| crystal | symmetry | system | method | cleavage energy [J m-2] |
|---|---|---|---|---|
| InS | C2/m | sheet, 2 layers | PET-OMat-S+D3(BJ) (machine-learned potential) | 0.6 |
| monoclinic ordered InTe0.5Se0.5 | C2/m, monoclinic | 2D slab, 1-layer-thick film | r2SCAN+D3(BJ) | 0.3 |